Simulation summary

hydrogen interstitial (H_i) in a-In-Ga-Zn-O with In:Ga:Zn = 3:1:1 (168-atom sample no. 2, Fermi level at the conduction band minimum, against ½H2) was studied in DD-PBE0 (remark: a learned potential made the glass; the activation energy is too high, to judge by measurements), where its E<sub>f</sub> + E<sub>m</sub> (lowest formation energy, long-range migration barrier), q = +1 equals 0.29 eV.
A recoil event initiated on the oxygen sublattice of InGaZnO<sub>4</sub> (layered, Ga/Zn-ordered structure, axes b < a < c, bonded to 3 In and 1 Zn, 182-atom cell at 0 K, kicked along [0.04 1 0.49], 31° from pointing at a bonded neighbour, on a line that passes 1.1 Å from the O atom 2.6 Å ahead, one trajectory after a recoil of 20.6 eV) was studied in r²SCAN molecular dynamics (remark: may be off, as a trajectory didn't conserve energy well), where its PKA displacement magnitude Δr(t = 28.57 fs) equals 2.49 Å, its PKA displacement magnitude Δr(t = 42.39 fs) equals 3.26 Å, its PKA displacement magnitude Δr(t = 64.94 fs) equals 3.88 Å, its PKA displacement magnitude Δr(t = 94.82 fs) equals 3.91 Å, its PKA displacement magnitude Δr(t = 139.4 fs) equals 3.48 Å and its PKA displacement magnitude Δr(t = 210.13 fs) equals 3.86 Å.
The N<sub>O</sub>–Ge<sub>Y</sub> center in cubic Y<sub>2</sub>O<sub>3</sub> (space group Ia-3) (charge +3, spin 1/2, on the Y site with 6 O at a mean 2.28 Å, about C1 symmetry, nucleus: Y with 5 O at 2.16 to 2.28 Å, 3.27 Å from the atom with the most spin) was studied in DD-PBE0 on HSE06 geometries (remark: the isotropic part lacks core polarization), where its isotropic HFCC of ⁸⁹Y equals -0.42 MHz and its anisotropic ⁸⁹Y hyperfine parameter b (A∥ = a + 2b) equals -0.32 MHz.
Within r²SCAN on r²SCAN+rVV10 geometries, the reaction Si-O + CH3OH → Si-OCH3 + H-O of one molecule with one Si-O bond in porous organosilicate glass (SiCOH) with a CH3:Si ratio of 2:3 (Si<sub>27</sub>C<sub>18</sub>O<sub>45</sub>H<sub>54</sub> model) (at one 1.62 Å bond picked as typical, with the attacked Si bonded to 3 O and 1 C, and the leaving O to 2 Si at an angle of 150° to the bond) (remark: barely checked against measurements; the glass is a bond-switching model; probably about 0.2 eV too low, to judge by coupled cluster on molecules) is found to have a saddle-point energy (isolated molecule + pristine glass taken as zero) of 1.53 eV and a barrier height from the molecule's lowest-energy configuration adjacent to the bond of 1.72 eV.
Within LAK + Landauer transport, S at the Σ9 (114)[1-10] symmetric tilt grain boundary in bcc W (interstitial, 1.17 solute atoms per nm²) (remark: the same calculation in r2SCAN missed its lab check on pure metals' clean boundaries; may not be converged) is found to have an increase in resistance-area product over the clean boundary of 0.12 fΩ m², a resistance-area product of 1.66 fΩ m², a 1 − T̄ (T̄ = mean electron transmission probability) of 56.0 % and a ballistic Landauer conductance per unit area of 0.3365 ×10¹⁵ S/m².
Within finite-field PBEsol, those unreacted O-H bonds that were held in place (1 per cell) around the step O-H* + SiMe3Cl → O-SiMe3* + HCl on amorphous SiO2 with 4.1 OH per nm² (1.5 nm² cell) (remark: not checked against measurements; one small patch, and a learned potential made the glass; the product may have lower forms; each bond is taken as a local mode) is found to have a total infrared stretching intensity after the reaction step, polarised perpendicular to the surface of 5 km/mol.
Within rev-vdW-DF2, an ordered monolayer of the silanetriol C6H8O3Si (O-H* + R-Si(OH)3 → O-Si(OH)2R* + H2O, R = phenyl) on 4H-SiC(0001) surface with 1 ML OH (one per outermost Si atom) (3.49 molecules per nm², 2 per cell) (remark: this kind of calculation missed its lab check; on the hexagonally stacked one of this polytype's two terraces; such changes were mostly too negative; the silanes aren't cross-linked; the uncoated slab has two close forms, which differ in work function) is found to have a coating-induced vacuum level shift without band bending of -0.08 eV.
the transition state of the gas-phase silylation Cu(acac)2 + SiHCl3 → Cu(SiCl3)(acac) + Hacac (doublet path; Hacac: acetylacetone (enol), acac: acetylacetonate) was studied in ωB97X-D3(BJ), where its length of the developing hydrogen–oxygen bond equals 1.31 Å and its Mayer bond order between the bond-forming H and O atoms equals 0.29.
Within LAK on r²SCAN geometries, an In atom (bonded to 5 O; to 4 O without the defect; 3.65 Å from the defect) at an O vacancy (charge +2; the missing O was bonded to 3 In; nearest metals In at 2.5 Å, In at 2.6 Å, In at 2.6 Å, In at 3.4 Å and In at 3.4 Å) in a-InZnO (In:Zn = 5:1) (remark: such values missed their lab check, which had only other elements; a learned potential made the glass) is found to have a nuclear quadrupole interaction constant C_Q(¹¹⁵In) of 303 MHz.
zirconium at the coincidence-lattice interface of rhodium (111) with the tantalum-terminated (0001) face of WC-type TaN (substituting on the most compressed Rh site, one solute atom per 1.00 nm², matched at 16:13 surface cells, rotated by 13.9°, TaN strained by 1.5% and 1.5%) was studied in DFT (r2SCAN) (remark: not checked against measurements; an idealized interface, with no sites tried inside the TaN), where its energy of the segregated solute minus that of the solute on a substitutional site in bulk Rh equals 0.29 eV.
the gas-phase dissociative ionization e⁻ + As(NEtMe)2(OH) → As(NEtMe)2 + OH⁺ + 2 e⁻ was studied in ωB97M-V//ωB97X-D3(BJ) (remark: not checked against measurements), where its thermodynamic threshold energy at 0 K equals 16.65 eV.
Within HSE06 ΔSCF on r²SCAN+rVV10 geometries, a Cl atom (bonded to Si, and to Zn of the surface) of intact adsorbed SiH2Cl2 on hydroxylated wurtzite ZnO(0001) (5.6 bridging OH/nm²) (coverage 0.92 per nm²) (remark: not checked against measurements; the slab has an unscreened polarization field; at best metastable, as a reacted form is lower; a bond of the surface opens) is found to have an E<sub>B</sub>(Cl 2p3/2) − E<sub>B</sub>(Cl 2p3/2, Cl bonded to Si in SiH<sub>2</sub>Cl<sub>2</sub> gas) of -3.35 eV.
Within DFT (r2SCAN), a Ga atom (bonded to 4 O; 3.71 Å from the defect) at an O vacancy (charge 0; the missing O was bonded to 2 In and 1 Ga; nearest metals Ga at 1.6 Å, In at 2.0 Å, In at 2.3 Å, In at 3.6 Å and In at 3.7 Å) in amorphous In-Ga oxide (In:Ga = 1:1) (remark: not checked against measurements; a learned potential made the glass; with the core hole its sign may differ) is found to have an initial-state ΔBE(Ga 1s) vs. the Ga mean in the defect-free film of -0.07 eV and an initial-state Ga 1s core-level binding energy shift relative to the same atom in the defect-free structure of 0.00 eV.
Within LAK on r²SCAN geometries, an In atom (bonded to 6 O; 3.81 Å from the defect) at an O vacancy with one H 4.2 Å away (charge +1; as H on metal; the missing O was bonded to 3 In and 1 Zn; the metals nearest to the vacant site are In at 2.0 Å, In at 2.3 Å, In at 2.5 Å, Zn at 2.6 Å and Zn at 2.6 Å) in amorphous In-Zn oxide (In:Zn = 1:1) (remark: such values missed their lab check, which had only other elements; a learned potential made the glass) is found to have a nuclear quadrupole interaction constant C_Q(¹¹⁵In) of -94 MHz.
Within DFT (r2SCAN), an O atom (bonded to 2 In and 2 Zn; 2.72 Å from the defect) at an O vacancy holding two H (charge +2; as one H on metal and a hydroxyl; the missing O was bonded to 4 In; nearest metals In at 1.9 Å, In at 2.4 Å, In at 2.5 Å, In at 2.9 Å and Zn at 3.5 Å) in a-InZnO (In:Zn = 2:1) (remark: such values missed their lab check; a learned potential made the glass) is found to have a ¹⁷O NMR quadrupolar coupling parameter C_Q of 3.99 MHz and an asymmetry parameter of the nuclear quadrupole interaction of 0.78.
Within LAK on r²SCAN geometries, heavily doped SiGe (F-43m) with 1.56% substitution of Si by Zn ([Zn] = 3.7×10²⁰ cm⁻³) (ordered alloy, periodic array of neutral dopants, at the undoped r2SCAN lattice, no spin-orbit coupling) (remark: not checked against measurements) is found to have a free-hole count per dopant of 2.
Within RPBE//r²SCAN+rVV10, the reaction H(surface) + HBr(g) → Br(surface) + H2(g) on H-passivated Ge(111) (one H per top Ge atom) in which 4.8 H/nm² have been swapped for Br (1.25 nm² cell) (remark: r2SCAN+rVV10 missed its lab check on metals) is found to have a ΔE<sub>r</sub> averaged over coverage from 0 to this value of -0.59 eV and an incremental reaction energy, averaged from 2.4 per nm² up to this coverage of -0.48 eV.
the reaction CoCp2* → Co(Cp)* + (Cp)* on Co/Si-terminated CoSi(100) precovered with 20.5 Co per nm² (1.56 nm² cell) was studied in harmonic transition-state theory on rev-vdW-DF2 (remark: this method missed its lab check on clean surfaces' barriers; the path may rise further; only an estimate, as no saddle converged; may be too fast, as any rise to the separated fragments isn't counted), where its log10 of the reactive sticking coefficient at 300 °C equals 0.0.
the insertion reaction B(CH<sub>3</sub>)<sub>3</sub> + SiCl<sub>2</sub> → CH<sub>3</sub>B(CH<sub>3</sub>)SiCl<sub>2</sub>CH<sub>3</sub> in the gas phase was studied in CCSD(T)//ωB97X-D3(BJ), where its ΔH of reaction at 298 K equals -135.4 kJ mol⁻¹.
a shorted capacitor of polar (Pca21) Hf0.5Zr0.5O2 (001) between Nb(110) electrodes (8 cation planes thick, ordered alloy, bcc Nb strained to fit the film, abrupt single-domain model, polarization counted from cubic fluorite, polarized from bottom to top, with one O moved from the film's outermost layer into the electrode at the bottom interface, one per 79 Å², neutral cell) was studied in LDA on r²SCAN+rVV10 geometries (remark: the same calculation in r2SCAN+rVV10 missed its lab check), where its energy with that O displaced into the electrode, relative to leaving it in place equals 0.65 eV.
Nb_Hf near the a-HfO<sub>2</sub>/a-SiO<sub>2</sub> interface (0.2 Å into the amorphous HfO2 from interface 2, at a site bonded to 7 O) was studied in hybrid DFT (HSE06) (remark: one site in one model; this method missed its lab check; includes rebonding), where its vertical charge transition level above the VBM of amorphous HfO<sub>2</sub> (charge +1 → 0) equals 4.30 eV, its energy gained by relaxing the defect in charge state 0 from the geometry of charge state +1 equals 1.19 eV, its vertical charge transition level above the VBM of amorphous HfO<sub>2</sub> (charge 0 → +1) equals 1.94 eV, its energy gained by relaxing the defect in charge state +1 from the geometry of charge state 0 equals 1.18 eV and its configuration coordinate displacement ΔQ for the +1/0 transition equals 4.2 amu^½ Å.
An O atom (bonded to 3 Ga; 3.74 Å from the defect) at an O vacancy holding two H (charge +2; as one H on metal and a hydroxyl; the missing O was bonded to 2 Ga and 1 Zn; nearest metals Ga at 1.9 Å, Ga at 2.2 Å, Zn at 2.6 Å, Ga at 3.0 Å and Ga at 3.6 Å) in In-Ga-Zn oxide (amorphous, 1:4:1 metal atomic ratio) was studied in DFT (r2SCAN) (remark: such values missed their lab check; a learned potential made the glass), where its ¹⁷O NMR quadrupolar coupling parameter C_Q equals 5.28 MHz and its asymmetry parameter of the nuclear quadrupole interaction equals 0.21.
Within DLPNO-CCSD(T)/CBS//B3LYP-D4 plus ωB97M-V/SMD solvation, the Si-O bond cleavage of Si(OH)F<sub>2</sub>-OH by aqueous HF together with HCl (3 further explicit waters, etchant at 1 mol/L, its parts already together, associative path) (remark: this method missed its lab check) is found to have a relative Gibbs energy of the pre-reactive complex (25 °C, separated reactants as zero) of 16.4 kJ mol⁻¹, a Gibbs free energy of the first transition state (Si-F bond formation and H transfer) relative to the separated reactants at 25 °C of 43.6 kJ mol⁻¹, a Gibbs energy change from the separated reactants to the first intermediate (adduct) at 25 °C of 14.3 kJ mol⁻¹, a free energy of the hydrogen-transfer transition state TS2 with respect to the isolated reactants at 25 °C of 30.2 kJ mol⁻¹, a Gibbs free energy of the second intermediate (adduct) relative to the separated reactants at 25 °C of 1.7 kJ mol⁻¹ and a relative Gibbs energy of TS3 (Si-O scission, 25 °C, separated reactants = 0) of 18.5 kJ mol⁻¹.
Within r²SCAN+rVV10, one triplet O2 molecule in amorphous As2Se3 (at one cell's bottleneck, centred 1.79 Å from the nearest atom of the undisturbed glass, closest contact O to Se 2.81 Å) (remark: a learned potential made the glass; the search can miss sites where the gas takes an electron or reacts; a lower path may be missing; the top is approximate, as no saddle converged) is found to have a distance covered in the barrier-crossing hop of 1.6 Å, a maximum net host-atom displacement Δr<sub>max</sub> for the jump of 0.7 Å, an energy barrier for that single jump from its higher-energy side at coarser settings of 0.00 eV and an E<sub>TS</sub> − E(deeper site) for that single hop at coarser settings of 0.14 eV.